Relaxed structures from a DFT study of interstitial Mn in B4C (Cm)

They can include metastable forms and reference structures, such as a clean host or a free molecule. Learned potentials proposed many of the starting structures, and made any amorphous part.

A periodic cell (B96C24Mn, net moment 3 μB), relaxed in DD-RSH-CAM:
121
Lattice="-4.8622 0 8.8409 -8.7521 -5.594 -0.0004 8.7521 -5.594 0.0004" pbc="T T T"
B 0.864 -9.738 0.502
B -3.458 -6.951 0.5
B 0.868 -7.042 0.503
B 5.245 -6.955 0.523
B -3.504 -4.232 0.521
B 0.81 -4.188 0.483
B 5.297 -4.236 0.499
B 0.815 -1.402 0.482
B -1.973 -9.282 1.34
B -1.973 -7.5 1.338
B 2.369 -6.537 1.349
B -6.353 -6.374 1.313
B 2.4 -4.815 1.309
B -6.385 -4.651 1.346
B -2.002 -3.7 1.345
B -2.003 -1.895 1.343
B -0.571 -10.248 1.424
B 3.806 -7.491 1.43
B -4.84 -7.406 1.426
B -0.57 -6.531 1.426
B -0.598 -4.719 1.431
B 3.914 -3.779 1.426
B -4.946 -3.696 1.431
Mn 2.128 -2.798 1.416
B -0.597 -0.873 1.431
B -3.388 -9.822 2.276
B 0.925 -9.74 2.272
B -7.868 -6.952 2.311
B -3.388 -6.959 2.278
B 0.927 -7.04 2.271
B 5.317 -6.967 2.274
B -3.434 -4.22 2.272
B 0.881 -4.232 2.314
B -2.525 -8.39 2.794
B 1.801 -5.637 2.797
B -6.953 -5.548 2.797
B -2.565 -2.796 2.793
B -4.304 -8.39 2.913
B -8.756 -5.559 2.912
B -0.004 -5.629 2.913
B -4.357 -2.797 2.908
C 1.079 -8.39 3.105
C -3.292 -5.592 3.101
C 5.462 -5.594 3.101
C 1.038 -2.795 3.15
B -0.263 -8.391 3.58
B -4.641 -5.581 3.569
B 4.112 -5.605 3.571
B -0.302 -2.798 3.607
C -1.6 -8.391 4.088
C -5.988 -5.584 4.069
C 2.765 -5.6 4.069
C -1.64 -2.796 4.095
B -6.804 -8.391 4.438
C -5.067 -8.387 4.388
C -9.461 -5.58 4.401
B -2.43 -5.592 4.425
C -0.71 -5.604 4.4
B -6.803 -2.796 4.415
C -5.078 -2.795 4.397
B -2.429 -0.003 4.425
B -1.562 -9.749 4.945
B -1.558 -7.032 4.943
B 2.817 -6.957 4.943
B -5.935 -6.946 4.934
B -5.931 -4.228 4.941
B 2.821 -4.238 4.933
B -1.568 -4.158 4.957
B -1.565 -1.435 4.956
B -3.002 -10.277 5.844
B -4.426 -9.292 5.753
B -4.426 -7.491 5.751
B 1.368 -7.482 5.844
B -8.812 -6.493 5.766
B -3 -6.506 5.845
B -0.056 -6.496 5.761
B -8.809 -4.693 5.759
B -0.06 -4.696 5.764
B -7.383 -3.704 5.845
B -4.427 -3.696 5.766
B -4.427 -1.9 5.763
B -7.379 -7.478 5.851
B -3.006 -4.686 5.858
B 1.374 -3.707 5.852
B -3.005 -0.907 5.859
B -1.488 -9.762 6.69
B -5.86 -6.966 6.68
B -1.486 -7.02 6.689
B 2.884 -6.968 6.686
B -5.867 -4.218 6.685
B -1.491 -4.157 6.704
B 2.894 -4.219 6.679
B -1.489 -1.436 6.703
B -4.983 -8.389 7.194
B -9.372 -5.593 7.208
B -0.618 -5.593 7.209
B -5 -2.795 7.203
B -6.766 -8.391 7.318
B -11.17 -5.584 7.316
B -2.417 -5.605 7.318
B -6.792 -2.797 7.318
C -1.35 -8.391 7.517
C -5.733 -5.6 7.503
C 3.02 -5.586 7.503
C -1.347 -2.796 7.506
B -2.7 -8.389 7.972
B -7.08 -5.576 7.965
B 1.673 -5.611 7.966
B -2.602 -2.792 8.293
C -4.042 -8.389 8.481
C -8.411 -5.583 8.492
C 0.342 -5.603 8.492
C -4.084 -2.795 8.466
B -4.89 -11.163 8.833
B -9.186 -8.392 8.791
C -7.464 -8.389 8.812
B -4.888 -5.618 8.833
C -3.155 -5.638 8.794
C -11.908 -5.546 8.793
B -9.237 -2.798 8.836
C -7.512 -2.795 8.815

A periodic cell (B96C24Mn, charge -1, net moment 2 μB), relaxed in DD-RSH-CAM with forces of up to 0.10 eV/Å left:
121
Lattice="-4.8622 0 8.8409 -8.7521 -5.594 -0.0004 8.7521 -5.594 0.0004" pbc="T T T"
B 0.018 -5.571 0
B 0.87 -9.714 0.501
B 0.889 -6.998 0.518
B 5.25 -6.962 0.512
B -3.479 -4.214 0.515
B 5.275 -4.241 0.523
B 0.888 -4.125 0.515
B 0.921 -1.437 0.545
B -3.468 -6.965 0.56
B -1.961 -9.296 1.343
B -1.959 -7.496 1.348
B 2.392 -6.483 1.338
B -6.358 -4.77 1.321
B 2.397 -4.689 1.344
B -1.979 -3.692 1.341
B -1.982 -1.893 1.328
B -0.548 -10.266 1.423
B 3.808 -7.489 1.419
B -0.547 -6.491 1.433
B -0.551 -4.678 1.433
B -4.945 -3.72 1.421
B -0.551 -0.893 1.421
B 3.857 -3.752 1.46
B -4.9 -7.578 1.614
B -6.316 -6.642 1.673
B 0.992 -9.76 2.246
B -3.364 -6.996 2.305
B 0.969 -7.009 2.266
B 5.329 -6.979 2.253
B -3.42 -4.227 2.262
B 0.959 -4.167 2.274
B 5.371 -4.246 2.265
B 0.915 -1.431 2.321
B -2.493 -8.404 2.788
B -6.944 -5.589 2.847
B 1.837 -5.585 2.789
B -2.553 -2.798 2.779
B -8.72 -5.578 2.901
B 0.039 -5.592 2.905
B -4.348 -2.801 2.897
B -4.284 -8.433 2.951
C 1.128 -8.386 3.074
C -3.296 -5.602 3.097
C 5.484 -5.613 3.063
C 1.067 -2.822 3.134
B -0.22 -8.399 3.526
B -4.651 -5.597 3.563
B 4.139 -5.59 3.553
B -0.274 -2.801 3.591
C -1.549 -8.368 4.058
C -5.975 -5.56 4.117
C 2.797 -5.58 4.072
C -1.621 -2.791 4.072
B -2.4 -11.182 4.364
B -6.789 -8.383 4.421
C -5.056 -8.381 4.405
B 1.968 -8.379 4.408
C -9.44 -5.567 4.362
B -2.423 -5.584 4.419
C -0.69 -5.586 4.391
C -5.062 -2.786 4.395
B -1.518 -9.731 4.885
B -1.536 -7.019 4.933
B -5.921 -6.939 4.947
B 2.831 -6.942 4.937
B 2.835 -4.222 4.943
B -1.55 -4.149 4.944
B -1.552 -1.426 4.919
B -5.91 -4.208 4.96
B -2.99 -10.229 5.744
B -8.793 -6.476 5.724
B -8.783 -4.673 5.727
B -4.415 -1.881 5.749
B -4.419 -9.268 5.751
B -7.367 -7.469 5.844
B -4.416 -7.477 5.763
B 1.386 -7.47 5.838
B -2.986 -6.492 5.846
B -0.041 -6.483 5.759
B -0.044 -4.685 5.759
B -7.36 -3.684 5.841
B -4.406 -3.676 5.776
B -3.001 -0.877 5.78
B -2.989 -4.674 5.852
B 1.39 -3.694 5.851
B -1.471 -9.722 6.615
B -1.48 -1.43 6.643
B -5.853 -6.952 6.695
B -1.477 -7.001 6.686
B 2.899 -6.953 6.686
B -5.846 -4.196 6.698
B -1.477 -4.155 6.692
B 2.906 -4.209 6.692
B -9.353 -5.549 7.143
B -4.974 -8.374 7.21
B -0.605 -5.582 7.202
B -11.289 -5.448 7.168
B -4.962 -2.775 7.226
B -6.772 -8.382 7.325
B -2.399 -5.574 7.321
B -6.77 -2.781 7.314
C -1.358 -8.384 7.495
C -5.724 -5.575 7.522
C 3.001 -5.58 7.508
C -1.359 -2.815 7.497
B -2.704 -8.387 7.985
B -7.072 -5.593 7.996
B 1.665 -5.596 7.989
B -2.646 -2.482 8.18
C -4.039 -8.341 8.504
C -8.412 -5.576 8.497
C 0.332 -5.597 8.502
C -4.052 -2.785 8.517
C -11.995 -5.382 8.594
B -4.863 -11.179 8.823
C -7.489 -8.388 8.821
B -0.487 -8.397 8.822
Mn -10.402 -6.489 8.769
C -3.115 -5.569 8.815
C -7.497 -2.789 8.804
B -0.478 -2.827 8.838

A periodic cell (B96C24Mn, charge -2, net moment 1 μB), relaxed in DD-RSH-CAM with forces of up to 0.21 eV/Å left:
121
Lattice="-4.8622 0 8.8409 -8.7521 -5.594 -0.0004 8.7521 -5.594 0.0004" pbc="T T T"
B -0.011 -11.18 0.006
C -2.64 -8.394 0.011
B -0.013 -5.602 0.007
B -4.377 -2.796 0.012
B 4.114 -2.797 0.116
B 0.844 -9.734 0.525
B -3.482 -6.987 0.519
B 0.844 -7.046 0.527
B 5.248 -6.95 0.53
B -3.505 -4.237 0.528
B 5.267 -4.203 0.525
B 0.828 -4.149 0.523
B 0.83 -1.445 0.526
B -1.979 -9.274 1.337
B -1.978 -7.509 1.333
B -2.007 -3.697 1.333
B -2.005 -1.901 1.331
B -0.593 -10.265 1.433
B 2.328 -6.577 1.377
B -0.596 -6.509 1.438
B -6.377 -6.33 1.384
B 2.374 -4.859 1.381
B -0.597 -4.694 1.435
B -6.424 -4.613 1.374
Mn 2.338 -2.796 1.441
B -0.598 -0.893 1.437
B 3.807 -7.487 1.455
B -4.947 -3.693 1.456
B -4.879 -7.116 1.604
B 3.87 -4.071 1.613
B 0.892 -9.733 2.286
B -7.849 -6.973 2.302
B 0.89 -7.044 2.287
B 5.335 -6.954 2.284
B -3.331 -6.908 2.296
B 5.422 -4.278 2.299
B -3.42 -4.229 2.282
B 0.905 -4.211 2.301
B -2.547 -8.39 2.803
B 1.748 -5.649 2.844
B -7.004 -5.535 2.843
B -2.55 -2.796 2.795
B -4.382 -8.389 2.909
B -8.768 -5.566 2.926
B -0.016 -5.617 2.927
B -4.333 -2.794 2.916
C 1.061 -8.389 3.127
B -4.681 -5.828 3.132
C -3.231 -5.57 3.123
C 5.521 -5.613 3.125
B 4.068 -5.355 3.13
C 1.106 -2.795 3.128
B -0.28 -8.391 3.603
B -0.25 -2.799 3.56
C -5.919 -5.604 4.005
C 2.831 -5.583 4.007
C -1.618 -8.391 4.107
C -1.588 -2.796 4.084
C -5.063 -8.39 4.419
C -9.464 -5.584 4.417
C -0.714 -5.604 4.417
B -6.77 -2.796 4.413
C -5.049 -2.796 4.389
B -2.443 -0.019 4.45
B -6.788 -8.391 4.456
B -2.444 -5.576 4.45
B -5.92 -6.934 4.922
B 2.877 -6.926 4.902
B -5.876 -4.26 4.9
B 2.832 -4.254 4.923
B -1.561 -9.754 4.962
B -1.562 -7.027 4.962
B -1.546 -4.158 4.964
B -1.549 -1.437 4.965
B -4.428 -9.296 5.774
B -4.426 -7.491 5.769
B 1.407 -7.473 5.829
B -8.801 -6.487 5.774
B -0.042 -6.503 5.769
B -8.793 -4.69 5.765
B -0.044 -4.706 5.771
B -7.348 -3.709 5.829
B -4.406 -3.699 5.766
B -4.403 -1.903 5.761
B -2.999 -10.282 5.866
B -7.37 -7.471 5.853
B -3.002 -6.494 5.869
B -2.989 -4.676 5.873
B 1.38 -3.709 5.859
B -2.993 -0.91 5.875
B -1.478 -9.766 6.705
B -5.863 -6.959 6.688
B -1.48 -7.013 6.705
B 2.913 -6.967 6.673
B -5.843 -4.22 6.673
B -1.469 -4.154 6.713
B 2.888 -4.225 6.689
B -1.472 -1.435 6.711
B -5.002 -8.389 7.208
B -9.353 -5.593 7.219
B -0.599 -5.593 7.219
B -4.961 -2.797 7.204
B -6.798 -8.388 7.34
B -11.156 -5.59 7.338
B -2.402 -5.592 7.341
B -6.766 -2.796 7.304
C -1.362 -8.39 7.534
C -5.727 -5.589 7.517
C 3.025 -5.598 7.516
C -1.331 -2.793 7.486
B -2.715 -8.389 7.988
B -7.07 -5.591 8.007
B 1.684 -5.601 8.007
B -2.529 -2.794 8.352
C -4.059 -8.389 8.494
C -8.408 -5.594 8.508
C 0.347 -5.593 8.51
C -4.038 -2.795 8.485
C -3.153 -5.64 8.824
C -11.904 -5.546 8.824
C -7.51 -2.796 8.805

A periodic cell (B96C24Mn, charge -3), relaxed in DD-RSH-CAM with forces of up to 0.14 eV/Å left:
121
Lattice="-4.8622 0 8.8409 -8.7521 -5.594 -0.0004 8.7521 -5.594 0.0004" pbc="T T T"
C -2.611 -8.392 0.018
B 0.017 -5.573 0.007
B -4.376 -2.796 0.008
B 0.018 -0.02 0.007
B 3.969 -2.797 0.2
B 0.846 -9.744 0.528
B -3.493 -7.008 0.52
B 0.851 -7.035 0.528
B 5.248 -6.945 0.526
B -3.501 -4.241 0.522
B 5.259 -4.181 0.523
B 0.836 -4.071 0.527
B 0.837 -1.522 0.528
B -1.971 -9.275 1.335
B -1.972 -7.504 1.334
B -2.007 -3.696 1.327
B -2.008 -1.9 1.326
B -0.592 -10.285 1.425
B 3.805 -7.485 1.449
B 2.329 -6.559 1.373
B -0.591 -6.493 1.428
B -6.355 -6.359 1.396
B 2.396 -4.826 1.393
B -0.594 -4.683 1.435
B -6.425 -4.629 1.371
B -4.947 -3.699 1.448
B -0.594 -0.907 1.435
Mn 2.356 -2.797 1.538
B -4.863 -7.082 1.628
B 3.889 -4.105 1.636
B -3.312 -9.873 2.307
B 0.894 -9.744 2.281
B 0.897 -7.035 2.279
B 5.335 -6.954 2.281
B -3.315 -6.908 2.305
B -3.416 -4.231 2.276
B 0.909 -4.181 2.302
B 0.909 -1.41 2.301
B -2.537 -8.39 2.801
B 1.749 -5.638 2.837
B -7.005 -5.548 2.837
B -2.553 -2.797 2.788
B -4.452 -8.389 2.884
B -8.765 -5.585 2.921
B -0.011 -5.604 2.922
B -4.337 -2.797 2.902
C 1.054 -8.39 3.107
B -4.669 -5.851 3.089
C -3.219 -5.564 3.124
C 5.537 -5.619 3.125
B 4.084 -5.333 3.088
C 1.109 -2.794 3.164
B -0.288 -8.394 3.58
B -0.249 -2.799 3.564
C -5.909 -5.617 3.988
C 2.843 -5.57 3.99
C -1.612 -8.392 4.118
C -1.592 -2.796 4.082
C -5.067 -8.386 4.428
C -9.461 -5.592 4.421
C -0.713 -5.591 4.419
B -6.777 -2.797 4.392
C -5.055 -2.792 4.371
B -6.783 -8.392 4.478
B -2.442 -5.569 4.452
B -2.44 -0.027 4.451
B -5.915 -6.931 4.927
B 2.872 -6.918 4.878
B -5.874 -4.267 4.874
B 2.842 -4.256 4.928
B -1.561 -9.758 4.965
B -1.557 -7.022 4.962
B -1.549 -4.151 4.972
B -1.548 -1.443 4.972
B -4.412 -3.696 5.745
B -4.414 -1.899 5.741
B -4.418 -9.293 5.775
B -4.42 -7.488 5.771
B 1.398 -7.47 5.807
B -8.801 -6.499 5.784
B -0.042 -6.487 5.763
B -8.796 -4.699 5.762
B -0.049 -4.687 5.783
B -7.353 -3.717 5.806
B -2.997 -10.289 5.867
B -7.363 -7.475 5.871
B -2.995 -6.492 5.869
B -2.994 -4.675 5.873
B 1.391 -3.711 5.876
B -2.994 -0.915 5.875
B 2.898 -6.964 6.65
B -5.853 -4.224 6.647
B -1.478 -9.772 6.706
B -5.855 -6.957 6.696
B -1.473 -7.008 6.704
B 2.902 -4.229 6.697
B -1.485 -4.141 6.731
B -1.484 -1.449 6.728
B -4.99 -8.388 7.21
B -9.352 -5.601 7.22
B -0.596 -5.582 7.221
B -4.996 -2.796 7.156
B -11.153 -5.596 7.34
B -2.397 -5.591 7.344
B -6.782 -2.799 7.277
B -6.784 -8.392 7.356
C -1.361 -8.389 7.528
C -5.718 -5.578 7.521
C 3.035 -5.61 7.519
C -1.396 -2.792 7.531
B -2.711 -8.389 7.991
B -7.061 -5.595 8.017
B 1.695 -5.598 8.018
C -4.113 -2.795 8.42
B -2.6 -2.795 8.437
C -4.052 -8.389 8.501
C -8.402 -5.6 8.506
C 0.354 -5.586 8.507
C -11.884 -5.553 8.83
C -3.133 -5.627 8.829
C -7.511 -2.794 8.795

A periodic cell (B96C24Mn, charge +5), relaxed in DD-RSH-CAM with forces of up to 0.16 eV/Å left:
121
Lattice="-4.8622 0 8.8409 -8.7521 -5.594 -0.0004 8.7521 -5.594 0.0004" pbc="T T T"
B 0.857 -9.749 0.511
B -3.517 -6.962 0.507
B 0.864 -7.036 0.505
B 5.209 -6.916 0.507
B -3.539 -4.269 0.505
B 0.906 -4.17 0.482
B 5.239 -4.228 0.507
B 0.906 -1.431 0.485
B -2.012 -9.293 1.331
B -2.011 -7.497 1.325
B -6.349 -6.485 1.317
B 2.361 -6.496 1.33
B -6.392 -4.696 1.328
B 2.401 -4.704 1.315
B -2.078 -3.699 1.322
B -2.081 -1.897 1.323
B -0.586 -10.266 1.436
B -4.951 -7.487 1.419
B 3.793 -7.474 1.444
B -0.587 -6.519 1.429
B -0.526 -4.741 1.438
B -4.958 -3.712 1.444
B 3.802 -3.703 1.421
B -0.528 -0.854 1.447
B 0.941 -9.741 2.269
B -7.749 -6.994 2.283
B -3.44 -6.972 2.255
B 0.938 -7.041 2.265
B 5.289 -6.937 2.285
B -3.461 -4.248 2.283
B 0.986 -4.201 2.278
B 5.313 -4.217 2.255
Mn -0.555 -2.794 2.343
B -2.558 -8.39 2.779
B -6.924 -5.567 2.809
B 1.824 -5.622 2.807
B -2.59 -2.797 2.848
B -4.346 -8.392 2.891
B 0.018 -5.646 2.931
B -8.731 -5.545 2.94
B -4.401 -2.801 2.927
C 1.068 -8.391 3.093
C -3.304 -5.605 3.082
C 5.447 -5.584 3.089
C 1.095 -2.8 3.138
B -0.278 -8.39 3.584
B -4.647 -5.611 3.569
B 4.102 -5.572 3.572
C -1.624 -8.39 4.07
C -5.987 -5.586 4.082
C 2.759 -5.597 4.079
C -1.525 -2.796 4.091
B -6.721 -8.389 4.401
C -5.036 -8.385 4.39
B 1.936 -8.39 4.413
C -9.474 -5.562 4.389
B -2.454 -5.618 4.399
C -0.726 -5.622 4.381
B 6.299 -5.574 4.404
C -5.089 -2.795 4.407
B 0.073 -2.825 4.562
B -1.578 -9.736 4.936
B -1.573 -7.043 4.932
B 2.806 -6.955 4.944
B -5.924 -6.928 4.932
B 2.823 -4.258 4.931
B -5.943 -4.229 4.942
B -1.588 -4.191 4.92
B -1.577 -1.402 4.921
B -8.853 -6.484 5.715
B -0.053 -6.507 5.746
B -8.808 -4.68 5.749
B -0.109 -4.7 5.702
B -3.019 -10.28 5.843
B -4.442 -9.299 5.751
B -7.397 -7.486 5.804
B -4.439 -7.485 5.755
B 1.365 -7.478 5.842
B -3.015 -6.502 5.844
B -3.03 -4.684 5.84
B -7.388 -3.702 5.846
B -4.441 -3.698 5.761
B 1.358 -3.688 5.802
B -4.441 -1.896 5.76
B -3.026 -0.911 5.841
B -1.494 -9.76 6.688
B -5.87 -6.953 6.693
B -1.483 -7.016 6.682
B 2.878 -6.966 6.689
B -5.874 -4.216 6.687
B -1.514 -4.168 6.684
B 2.88 -4.233 6.691
B -1.512 -1.422 6.683
B -5.029 -8.392 7.211
B -9.375 -5.599 7.204
B -0.618 -5.583 7.199
B -4.999 -2.795 7.208
B -6.823 -8.389 7.321
B -11.171 -5.597 7.312
B -2.417 -5.592 7.308
B -6.791 -2.795 7.316
C -1.368 -8.384 7.514
C -5.743 -5.587 7.508
C 3.011 -5.596 7.51
C -1.358 -2.796 7.487
B -2.727 -8.393 7.968
B -7.095 -5.596 7.964
B 1.659 -5.591 7.97
B -2.708 -2.796 7.956
C -4.072 -8.395 8.486
C -8.432 -5.607 8.486
C 0.321 -5.581 8.486
C -4.047 -2.799 8.498
C -7.532 -8.391 8.8
B -0.505 -8.391 8.824
C -11.886 -5.592 8.8
B -4.86 -5.603 8.809
C -3.131 -5.596 8.797
B 3.891 -5.588 8.811
C -7.557 -2.795 8.79
B -0.503 -2.799 8.82

A periodic cell (B96C24Mn, charge +5, net moment 2 μB), relaxed in DD-RSH-CAM:
121
Lattice="-4.8622 0 8.8409 -8.7521 -5.594 -0.0004 8.7521 -5.594 0.0004" pbc="T T T"
B 0.867 -9.741 0.505
B -3.513 -6.958 0.504
B 0.869 -7.044 0.504
B 5.183 -6.919 0.514
B -3.566 -4.265 0.508
B 0.896 -4.166 0.501
B 5.24 -4.23 0.507
B 0.9 -1.433 0.501
B -2.011 -9.282 1.322
B -2.008 -7.504 1.316
B -6.353 -6.471 1.321
B 2.358 -6.499 1.323
B -6.395 -4.698 1.32
B 2.399 -4.72 1.316
B -2.101 -3.722 1.298
B -2.106 -1.878 1.298
B -0.572 -10.269 1.426
B -4.943 -7.491 1.42
B 3.78 -7.493 1.445
B -0.574 -6.513 1.427
B -0.561 -4.75 1.405
B -4.97 -3.691 1.446
B 3.806 -3.695 1.423
B -0.559 -0.84 1.41
B 0.94 -9.744 2.267
B -7.714 -6.997 2.3
B -3.435 -6.967 2.254
B 0.94 -7.038 2.264
B 5.277 -6.949 2.289
B -3.474 -4.239 2.285
B 1.03 -4.197 2.296
B 5.318 -4.219 2.256
Mn -0.568 -2.792 2.341
B -2.557 -8.388 2.777
B -6.923 -5.563 2.803
B 1.829 -5.626 2.797
B -4.341 -8.39 2.895
B -8.727 -5.566 2.919
B 0.027 -5.622 2.916
B -4.4 -2.801 2.929
B -2.629 -2.798 2.866
C 1.07 -8.394 3.09
C -3.305 -5.605 3.081
C 5.442 -5.581 3.083
C 1.135 -2.804 3.144
B -0.281 -8.384 3.557
B -4.649 -5.611 3.56
B 4.098 -5.581 3.56
C -1.621 -8.388 4.064
C -5.987 -5.587 4.081
C 2.76 -5.603 4.082
C -1.542 -2.796 4.13
B -6.703 -8.391 4.4
C -5.028 -8.389 4.394
B 1.926 -8.396 4.407
C -9.477 -5.574 4.376
B -2.454 -5.608 4.396
C -0.724 -5.611 4.372
B 6.296 -5.577 4.397
C -5.11 -2.799 4.398
B 0.127 -2.819 4.525
B -1.573 -9.736 4.925
B -1.567 -7.041 4.922
B -5.916 -6.931 4.931
B 2.8 -6.944 4.941
B 2.831 -4.258 4.933
B -5.94 -4.241 4.94
B -1.593 -4.178 4.932
B -1.593 -1.416 4.931
B -8.852 -6.483 5.71
B -0.062 -6.48 5.735
B -8.826 -4.699 5.736
B -0.103 -4.698 5.703
B -3.012 -10.276 5.842
B -4.441 -9.297 5.756
B -7.39 -7.494 5.804
B -4.434 -7.493 5.755
B -3.011 -6.502 5.847
B -4.459 -3.687 5.766
B 1.364 -3.683 5.806
B -4.453 -1.929 5.758
B 1.371 -7.505 5.857
B -3.013 -4.704 5.852
B -7.373 -3.684 5.86
B -3.019 -0.878 5.852
B -1.489 -9.753 6.68
B -5.869 -6.956 6.691
B -1.476 -7.022 6.68
B 2.877 -6.959 6.708
B -5.879 -4.229 6.701
B -1.509 -4.169 6.69
B 2.879 -4.232 6.69
B -1.51 -1.42 6.691
B -5.025 -8.392 7.21
B -9.369 -5.597 7.206
B -0.609 -5.581 7.2
B -5.001 -2.8 7.229
B -6.817 -8.389 7.318
B -11.166 -5.585 7.32
B -2.41 -5.596 7.32
B -6.799 -2.8 7.338
C -1.373 -8.382 7.505
C -5.747 -5.599 7.512
C 3.008 -5.592 7.51
C -1.354 -2.793 7.488
B -2.73 -8.389 7.964
B -7.092 -5.598 7.993
B 1.663 -5.589 7.997
B -2.699 -2.798 7.973
C -4.071 -8.393 8.482
C -8.438 -5.6 8.489
C 0.316 -5.584 8.491
C -4.038 -2.799 8.504
B -4.855 -11.18 8.81
C -7.528 -8.39 8.795
B -0.523 -8.389 8.823
C -11.884 -5.584 8.801
B -4.855 -5.607 8.811
C -3.131 -5.601 8.799
C -7.568 -2.797 8.793
B -0.501 -2.798 8.818

A periodic cell (B96C24Mn, charge +4, net moment 3 μB), relaxed in DD-RSH-CAM with forces of up to 0.17 eV/Å left:
121
Lattice="-4.8622 0 8.8409 -8.7521 -5.594 -0.0004 8.7521 -5.594 0.0004" pbc="T T T"
B 0.868 -9.739 0.507
B -3.513 -6.959 0.506
B 0.873 -7.044 0.505
B 5.184 -6.92 0.509
B -3.565 -4.267 0.505
B 0.897 -4.168 0.502
B 5.243 -4.23 0.505
B 0.9 -1.429 0.501
B -2.008 -9.285 1.322
B -2.006 -7.502 1.319
B -6.35 -6.473 1.321
B 2.358 -6.496 1.323
B -6.396 -4.698 1.319
B 2.401 -4.718 1.32
B -2.11 -3.717 1.299
B -2.113 -1.882 1.299
B -0.571 -10.262 1.426
B -4.943 -7.49 1.421
B 3.781 -7.494 1.443
B -0.573 -6.519 1.424
B -0.555 -4.762 1.404
B -4.97 -3.69 1.444
B 3.808 -3.699 1.423
B -0.552 -0.828 1.411
B 0.941 -9.742 2.271
B -7.718 -6.988 2.3
B -3.433 -6.969 2.257
B 0.939 -7.039 2.268
B 5.275 -6.949 2.289
B -3.476 -4.238 2.286
B 1.027 -4.202 2.299
B 5.321 -4.221 2.255
Mn -0.569 -2.793 2.33
B -2.552 -8.391 2.778
B -6.918 -5.56 2.804
B 1.831 -5.627 2.802
B -4.338 -8.392 2.896
B -8.724 -5.567 2.921
B 0.026 -5.623 2.916
B -4.405 -2.798 2.934
B -2.637 -2.796 2.868
C 1.075 -8.39 3.09
C -3.305 -5.605 3.082
C 5.446 -5.583 3.085
C 1.128 -2.8 3.157
B -0.271 -8.39 3.578
B -4.645 -5.602 3.575
B 4.105 -5.583 3.575
C -1.616 -8.391 4.068
C -5.985 -5.581 4.084
C 2.763 -5.605 4.082
C -1.548 -2.798 4.125
B -6.704 -8.39 4.403
C -5.028 -8.387 4.396
B 1.933 -8.392 4.417
C -9.473 -5.569 4.381
B -2.452 -5.612 4.4
C -0.722 -5.617 4.377
B 6.3 -5.58 4.403
C -5.1 -2.795 4.41
B 0.102 -2.815 4.54
B -1.574 -9.742 4.933
B -1.57 -7.039 4.929
B 2.806 -6.959 4.949
B -5.92 -6.929 4.934
B 2.831 -4.258 4.932
B -5.944 -4.227 4.948
B -1.592 -4.184 4.931
B -1.585 -1.411 4.931
B -8.852 -6.49 5.712
B -0.053 -6.501 5.745
B -8.808 -4.686 5.747
B -0.105 -4.697 5.703
B -3.014 -10.28 5.844
B -4.436 -9.3 5.755
B -7.389 -7.493 5.808
B -4.435 -7.486 5.756
B 1.361 -7.481 5.842
B -3.011 -6.503 5.846
B -3.031 -4.688 5.843
B -7.39 -3.703 5.844
B -4.444 -3.697 5.771
B 1.365 -3.685 5.808
B -4.445 -1.899 5.768
B -3.027 -0.907 5.845
B -1.489 -9.764 6.682
B -5.869 -6.954 6.692
B -1.482 -7.014 6.678
B 2.872 -6.968 6.694
B -5.879 -4.217 6.693
B -1.512 -4.17 6.685
B 2.881 -4.233 6.689
B -1.511 -1.421 6.684
B -5.023 -8.391 7.208
B -9.371 -5.603 7.199
B -0.616 -5.58 7.196
B -5.005 -2.795 7.219
B -6.814 -8.39 7.319
B -11.165 -5.594 7.312
B -2.414 -5.594 7.31
B -6.808 -2.796 7.317
C -1.374 -8.385 7.501
C -5.745 -5.592 7.51
C 3.008 -5.592 7.51
C -1.358 -2.796 7.491
B -2.729 -8.39 7.956
B -7.094 -5.586 7.979
B 1.659 -5.6 7.982
B -2.708 -2.796 7.96
C -4.068 -8.392 8.479
C -8.437 -5.603 8.487
C 0.315 -5.584 8.487
C -4.043 -2.798 8.505
B -4.856 -11.176 8.809
C -7.529 -8.389 8.796
B -0.522 -8.391 8.816
C -11.884 -5.585 8.797
B -4.854 -5.609 8.809
C -3.128 -5.601 8.797
C -7.57 -2.797 8.785
B -0.501 -2.798 8.82
